Calculated properties

Task: estimate the HSE06 (relaxed in HSE06) result for a peroxide O-O bond arising from self-trapping of holes (net charge +2) in amorphous In-Ga-Zn-O with [In]:[Ga]:[Zn] = 2:1:2 (on atoms within a few Å of an O site at the top of the valence band, originally bonded to Zn at 1.97 Å, Zn at 2.01 Å, In at 2.12 Å, In at 2.15 Å, Fermi level at the conduction band minimum, against the perfect film) (remark: a learned potential made the glass; not checked against measurements, and a related check on crystals missed; one site in one model).
Answer: E^f (q = +2) 3.68 eV

Task: estimate the RPBE result for H diffusing interstitially in rock-salt NZr in No. 225 (path: the lowest for long-range travel) (remark: not checked against measurements).
Answer: lowest principal value of the elastic dipole difference, saddle point minus orientation-averaged ground state (positive = expansive) -2.6 eV, middle principal value of the elastic dipole difference between the transition state and the orientational average of the ground state, positive for expansion 4.3 eV and highest principal value of the activation elastic dipole tensor (saddle point minus orientation-averaged ground state, positive for expansion) 8.1 eV

Q: What does RPBE give for AsB in No. 216 (sheared along [-1-12] on (111), cell otherwise free to relax)?
A: The shear component of the Cauchy stress at an imposed shear strain of 21% is 24.5 GPa, the shear component of the Cauchy stress at an imposed shear strain of 24.5% is 26.2 GPa and the shear component of the Cauchy stress at an imposed shear strain of 28% is 25.5 GPa.

Task: estimate the harmonic transition-state theory on RPBE//rev-vdW-DF2 result for the reaction CH2CHCH* + O* → CHCHCH* + OH* on the Co(0001) surface.
Answer: log10 of the forward rate constant in s⁻¹ at 200 °C, per site at unit coverages 2.5, log10 of the forward rate constant in s⁻¹ at 300 °C, per site at unit coverages 4.4, log10 of the forward rate constant in s⁻¹ at 400 °C, per site at unit coverages 5.7 and log10 of the site-normalized backward rate constant in s⁻¹ at unit coverages, 300 °C 6.1

Task: estimate the ωB97M-V//r²SCAN+rVV10 with a CCSD(T) cluster correction result for the etch step (*O)3Si(OH) + HF(g) → (*O)2SiF(OH) + *OH (HF breaking the Si-O back bond, with a neighbouring group of the surface as the proton's relay) on OH-terminated a-SiO2, 4.1 OH/nm² (1.45 nm² cell, Si site starting with 1.60, 1.63, 1.64 and 1.64 Å bonds to O) (remark: not checked against measurements; one patch of a glass that a learned potential made; one site of one small amorphous model; the surface is metastable, as it has a lower form).
Answer: reactant adsorption energy before reaction (negative means binding) -0.57 eV

Q: What does r²SCAN+rVV10 give for an unsupported 6-cation-layer (010) slab cleaved from ferroelectric o-ZrO2 (Pca21) (c-axis polarization, substitution of 2 F for one O on both sides of the slab (2 per side, cell area 27 Å²)) (remark: not checked against measurements; it may have no barrier to the lower form; only metastable)?
A: The interplanar spacing of cation planes 1 and 2, indexed from the surface with the higher vacuum energy level is 2.349 Å, the interplanar spacing of cation planes 2 and 3, indexed from the surface with the higher vacuum energy level is 2.704 Å, the interplanar spacing of cation planes 3 and 4, indexed from the surface with the higher vacuum energy level is 2.381 Å, the interplanar spacing of cation planes 4 and 5, indexed from the surface with the higher vacuum energy level is 2.665 Å and the interplanar spacing of cation planes 5 and 6, indexed from the surface with the higher vacuum energy level is 2.563 Å.

Task: estimate the LDA on r²SCAN+rVV10 geometries result for an unsupported 2-cation-layer (001) slab cleaved from ferroelectric o-HfO2 (Pca21) (polar c axis, 2 H2O adsorbed on each surface per 26 Å² cell, surfaces labeled by the as-cut polarization) (remark: the same calculation in r2SCAN+rVV10 missed its lab check; the film left that phase as it relaxed, and what it became depends on the search; rough, as the bare film leaves this phase).
Answer: ΔE per adsorbed H2O with respect to the clean film (negative when adsorption is favored) -1.834 eV

Task: estimate the HISS result for Mo_Ga in hexagonal GaN (μ_tot(q = +2) = 1 μB, μ_tot(q = +1) = 2 μB) (remark: such values missed their lab check).
Answer: photon energy of vertical emission on electron capture at charge +2, if radiative 1.96 eV, vertical optical transition energy for electron ionization at q = +1 3.39 eV, vertical luminescence energy for valence-band hole capture, initial defect charge +1 0.67 eV and vertical photoionization energy for hole emission from charge state +2 2.10 eV

Task: estimate the r2SCAN meta-GGA result for amorphous indium gallium zinc oxide (In:Ga:Zn = 1:1:2 in atomic ratio) with interstitial hydrogen (simulation cell of 162 atoms, sample ID 5, Fermi level at the conduction band bottom, energies vs. ½H2) (remark: a learned potential made the glass; not checked against measurements; the trap may ionise in a larger cell; includes a lasting rearrangement of the glass).
Answer: energy of formation at the most favourable site as a hydroxyl group with two neighbouring trapped electrons (charge -1) 0.59 eV

Task: estimate the optB88-vdW//rev-vdW-DF2 result for an adlayer of atomic Si on Co/Si-terminated CoSi(100) (1.17 nm² cell) (remark: not checked against measurements).
Answer: ΔE_f per adsorbate at 0.9 nm^-2 vs. SiH4(g) and H2(g), mean -0.15 eV, ΔE_f per adsorbate at 2.6 nm^-2 vs. SiH4(g) and H2(g), mean -0.27 eV, ΔE_f per adsorbate at 12.8 nm^-2 vs. SiH4(g) and H2(g), mean -0.29 eV, ΔE_f per adsorbate at 13.7 nm^-2 vs. SiH4(g) and H2(g), mean -0.25 eV and ΔE_f per adsorbate at 15.4 nm^-2 vs. SiH4(g) and H2(g), mean -0.18 eV

Task: estimate the r2SCAN meta-GGA result for the Ir(111)/bcc Ta(110) CSL heterointerface containing C (one impurity atom per 0.77 nm², near-coincidence match of 6:5 surface cells, in-plane rotation 19.5°, misfit accommodated by straining the tantalum 0.8% and -1.3%) (remark: this method missed its lab check; an idealized interface, with no sites tried inside the Ta; the conductor would break within itself first).
Answer: solute-induced change in the work of separation per solute atom in the Rice-Wang model, solute on the Ta side after fracture (negative = embrittling) -1.34 eV and ΔW_sep per unit area, solute staying with the Ta slab on separation -0.28 J/m²

Q: What does DLPNO-CCSD(T)/CBS//B3LYP-D4 plus ωB97M-V/SMD solvation with no outer waters and a literature proton hydration energy give for the deprotonation of [Ru(NH3)(H2O)5]²⁺ in water to give [Ru(NH3)(OH)(H2O)4]⁺ and H⁺ (remark: the same calculation in ωB97M-V/SMD missed its lab check; the method's mean absolute error on like measurements is 4.4 log units)?
A: The ionisation constant pKa at 25 °C is 11.4.